{"compound": "Co3Pd intermetallic", "space_group": "I4/mmm", "method": "LDA+SOC", "magnetic moment per atom [μB per atom]": 1.34}
{"compound": "TiAgIn intermetallic", "space_group": "C2/m", "method": "HSE12", "magnetic moment per atom [μB per atom]": 0.43}
{"compound": "IrCo5 intermetallic", "space_group": "P-62m", "system": "(10-10)-oriented surface, 7.5 Å thick layer", "method": "DFT (PBEsol)", "magnetic moment per atom [μB per atom]": 1.58}
{"compound": "RhNi3 intermetallic", "space_group": "Pmmn", "system": "(001)-oriented surface, 8.8 Å thick layer", "method": "hybrid DFT (HSE06)", "remark": "doubtful: the run may have ended in a false, metastable or unconverged electronic or spin state", "magnetic moment per atom [μB per atom]": 0.97}
{"compound": "MnRh5In4 intermetallic", "space_group": "P4/mmm", "system": "(101)-oriented surface, 9.3 Å thick layer", "method": "DFT (r2SCAN)", "magnetic moment per atom [μB per atom]": 0.46}
{"compound": "manganese iridium cobalt silicide MnIrCoSi", "space_group": "Imm2", "method": "DFT (PBEsol)", "magnetic moment per atom [μB per atom]": 1.25}
{"compound": "Ir5Co4 intermetallic", "space_group": "I4/mmm", "system": "(100)-oriented surface, 7.8 Å thick layer", "method": "optB88-vdW", "remark": "not the ground state", "magnetic moment per atom [μB per atom]": 0.79}
{"compound": "HfCo2Ga5 intermetallic", "space_group": "I4/mmm", "method": "DFT (r2SCAN)", "magnetic moment per atom [μB per atom]": 0.08}
{"compound": "MnRhCoZn", "space_group": "F-43m", "system": "(110) surface, 8.2 Å film", "method": "DFT (PBEsol)", "remark": "doubtful", "magnetic moment per atom [μB per atom]": 0.81}
{"compound": "Sr2Mn4SiGe3", "space_group": "Amm2", "method": "DFT (PBEsol)", "remark": "doubtful: it relaxed to a cell whose proportions differ from the given one's by over 8%", "magnetic moment per atom [μB per atom]": 0.81}
{"compound": "FeCoNi intermetallic", "system": "(001) slab, around 11 Å in thickness, indices relative to the ordered structure's axes, outermost Fe exchanged for Mn", "method": "hybrid DFT (HSE06)", "magnetic moment per atom [μB per atom]": 2.01}
{"compound": "MnV2Co6Ge3", "space_group": "Immm", "method": "DFT (r2SCAN)", "magnetic moment per atom [μB per atom]": 0.92}
{"compound": "α-TeVO4", "space_group": "P21/c", "system": "(001) surface, 6.0 Å film", "method": "optPBE-vdW", "magnetic moment per atom [μB per atom]": 0.17}
{"compound": "vanadium nickel phosphide VNi5P", "space_group": "P4/mmm", "method": "HSE12", "magnetic moment per atom [μB per atom]": 0.30}
{"compound": "hafnium titanium antimonide HfTi2Sb", "system": "(001) slab, around 8 Å in thickness, indices relative to the ordered structure's axes, outermost Ti exchanged for Zr", "method": "DFT (PBEsol)", "remark": "doubtful", "magnetic moment per atom [μB per atom]": 0.09}
{"compound": "Rb2IrO2F4", "space_group": "C2/m", "system": "(110)-oriented surface, 20.7 Å thick layer", "method": "DFT (PBEsol)", "magnetic moment per atom [μB per atom]": 0.11}
{"compound": "Sr2CuOsO6", "space_group": "I4/m", "system": "(100) surface, 8.0 Å film", "method": "DFT (r2SCAN)", "magnetic moment per atom [μB per atom]": 0.17}
{"compound": "Hf2Fe3Sn", "space_group": "P63/mmc", "system": "(10-10) surface, 13.1 Å film", "method": "hybrid DFT (HSE06)", "magnetic moment per atom [μB per atom]": 1.02}
{"compound": "VOF (vanadium(III) oxyfluoride)", "space_group": "P4_12_12", "system": "(001)-oriented surface, 9.1 Å thick layer", "method": "HSE12", "magnetic moment per atom [μB per atom]": 0.67}
{"compound": "FeSn4 intermetallic", "space_group": "P4/mcc", "system": "(101)-oriented surface, 8.5 Å thick layer", "method": "DFT (PBEsol)", "magnetic moment per atom [μB per atom]": 0.30}
{"compound": "Pu2Pd2In intermetallic", "space_group": "P4/mbm", "system": "(100)-oriented surface, 3.7 Å thick layer", "method": "hybrid DFT (HSE06)", "remark": "not the ground state", "magnetic moment per atom [μB per atom]": 2.24}
{"compound": "Nb2Fe", "space_group": "I4/mmm", "system": "(100) surface, 7.8 Å film", "method": "N12", "magnetic moment per atom [μB per atom]": 0.38}
{"compound": "NaNiO2 (sodium nickel oxide)", "space_group": "Pmmn", "system": "(100)-oriented surface, 7.0 Å thick layer", "method": "hybrid DFT (HSE06)", "magnetic moment per atom [μB per atom]": 0.45}
{"compound": "iron aluminum boride Fe3Al2B2", "space_group": "Cmmm", "system": "(110)-oriented surface, 8.5 Å thick layer", "method": "hybrid DFT (HSE06)", "magnetic moment per atom [μB per atom]": 0.87}